Computed values

According to ωB97M(2)//PBE0-D3(BJ), the gas-phase reaction Ir(allyl)(cod) + NH3 → Ir(NH2)(cod) + propene (cod: 1,5-cyclooctadiene) (remark: not checked against measurements; a species has a lower, rearranged form) has an enthalpy of reaction at 298 K of 120.0 kJ mol⁻¹.
According to RPBE//PBE0-D3(BJ), the gas-phase reaction Ta(CH3O)5 → Ta(CH3O)4 + CH3O (remark: not checked against measurements) has an enthalpy of reaction at 298 K of 361.1 kJ mol⁻¹.